Calculated properties

- monoclinic CuAlSSe [Cc], (010) face, 15.3 Å thick film: DFT (LDA) (remark: doubtful: it includes the strain energy of another functional's geometry) surface energy 0.6 J/m²
- tetragonal intermetallic RhCu4Zn5 [P4/mmm], (101) face, 5.8 Å thick film: DFT-r2SCAN mean distance to the nearest neighbour 2.470 Å, distance between the film's outermost nuclei 5.591 Å, shortest distance between two atoms 2.416 Å
- tetragonal Pb4SnTe5 (lead tin telluride) [I4/mmm], (100) face, 9.1 Å thick film: DFT-HSE06 electron affinity 3.7 eV
- monoclinic intermetallic UFe8Al4 [C2/m], neutral vacant iron site (VFe) (site 1 of 2), relative to the pure elements, supercell of 26 atoms: PET-OMat-S (machine-learned potential) formation energy 1.8 eV
- triclinic Ag2AlAsS4 [P1], tin atom occupying an arsenic lattice site (SnAs), 1/4 substitution: DFT-PBEsol (remark: doubtful: the moment doesn't fit the electron count, so bands are partly filled on this k-mesh) net spin moment of the cell 0.882 μB, largest spin moment on one atom 0.138 μB
- orthorhombic ordered Mg0.5Hg0.5S [Pna2_1], (010) face, 8.1 Å thick film: DFT-HSE06 ionization energy 6.8 eV
- Mg3Cd3Se2Te4 [P3m1], Na substituting for Mg (site 2 of 3), 1 in 9: DFT-r2SCAN lattice constant a 4.472 Å, lattice constant c 22.27 Å, mean distance from the doped site to its 4 nearest neighbours 2.911 Å, change in volume per atom 0.620 %
- Sr2NiO3Cl, (100)-oriented slab, t ≈ 8 Å, outermost Ni atoms replaced with V: optPBE-vdW magnetic moment 0.2 μB per atom
- cubic intermetallic TiPdNi4 [F-43m], gold atom occupying a palladium lattice site (AuPd), 1/4 substitution: HSE12s density of states within about 0.4 eV of the Fermi level 0.466 states/eV per atom
- lonsdaleite (C) [P6_3/mmc]: TASK hole mass (harmonic mean over directions) 0.378 m_e; vs experimental value: C (diamond, Fd-3m): hole mass = 1.1 m_e (single crystal, effective mass from Hall data, natural p-type, Hall measurements)
- monoclinic NaZnCdInS4 [Cm]: DFT-PBEsol formation energy -0.7 eV per atom
- rhombohedral Mg2ScSbO6 [R3], neutral vacant scandium site (VSc), 40-site supercell: DFT-r2SCAN net spin moment of the cell 3 μB, largest spin moment on one atom 0.684 μB
- Ta2N [P-31m], Bi substituting for Ta, 1 in 18: DFT-HSE06 substitution energy 5.6 eV
- orthorhombic intermetallic Hf5NbRu6 [Immm]: PET-MAD-S 1.6 (machine-learned potential) formation energy -0.8 eV per atom
- tetragonal Li2RaSnSe4 (lithium radium tin selenide) [I-42m], (100) face, 3.6 Å thick film: TASK ionization energy 5.9 eV
- rhombohedral SbP [R3m], two-dimensional (2D) nanosheet, N = 2 layers: r²SCAN+D3(BJ) mean distance to the nearest neighbour 2.589 Å, height between the outermost atoms 4.920 Å, mean spacing of the layers 3.563 Å